DFT results

DFT-HSE06 gives near-interface O vacancy in HfSiO4/Si(001) (depth 4.0 Å in a-HfSiO4 from interface 1, top Si(001) face/HfSiO4, site bound to 1 Si and 2 Hf) (remark: one site in one model; includes a wider rearrangement of the stack; a nearby site is lower; a lower state of another sort isn't counted; the defect moves or rebonds away from this site; not converged with the cell's size; a lower structure may be missing; this method missed its lab check) a +2/+1 CTL with respect to the VBM of Si of 0.60 eV, an energy from the +2/+1 defect level up to the conduction band minimum of silicon of 0.52 eV, a Fermi level above the amorphous HfSiO4 VBM at which charge states +2 and +1 have equal formation energy of 3.46 eV and a thermodynamic transition level (+2/+1), energy below the conduction band minimum of amorphous HfSiO4 of 2.44 eV.
HISS predicts that Hf_Si near the HfO2/Si(001) interface (lower Si(001)/HfO2 interface (no. 2), 0.4 Å into the amorphous HfO2, site bonded to 2 O + 2 Si) (remark: one site in one model; includes a wider rearrangement of the stack; the same calculation in HSE06 missed its lab check) has a +1/0 CTL with respect to the VBM of Si of 0.66 eV.
HISS gives a single Si vacancy in the near-interface region of Si4O5N2 on (001)-oriented Si (5.1 Å into the Si from interface 1, Si coordination 4) (remark: one site in one model; one charge is only metastable; the same calculation in HSE06 missed its lab check) a -1/-2 CTL with respect to the VBM of Si of 1.59 eV.
TASK gives a Si dangling bond (backed by three Si, a centre of the Pb family) with Al in place of the Si near the interface of SiO2 on (001) silicon (model 3) (d_int = 0.9 Å (in Si, from interface #1)) (remark: one site in one model; one charge is only metastable; the same calculation in HSE06 missed its lab check) a 0/-1 CTL with respect to the VBM of Si of 1.15 eV.
DFT-HSE06 gives H interstitial near the Si2N2O–Si(001) interface (d = 0.1 Å from interface 2 into a-Si2N2O, bonding: 1 N (q = +1), 1 Si (q = -1)) (remark: one site in one model; a metastable level; its depth differs with its charge; this method missed its lab check) a 0/-1 CTL with respect to the VBM of Si of 0.47 eV, an energy from the 0/-1 defect level up to the conduction band minimum of silicon of 0.65 eV, a Fermi level above the amorphous Si2N2O VBM at which charge states 0 and -1 have equal formation energy of 2.25 eV and a thermodynamic transition level (0/-1), energy below the conduction band minimum of amorphous Si2N2O of 2.76 eV.
HISS gives interstitial H near the interface of Si3N4 on Si(111) (1.3 Å into the amorphous Si3N4 from interface 2, bonded to 1 N at charge +1, bonded to 1 N at charge -1) (remark: one site in one model; its rebonding leaves an atom further out short of a bond; the H stays a proton, with its electrons on the stack's own atoms; not converged with the cell's size; the same calculation in HSE06 missed its lab check) a 0/-1 CTL with respect to the VBM of Si of 1.24 eV.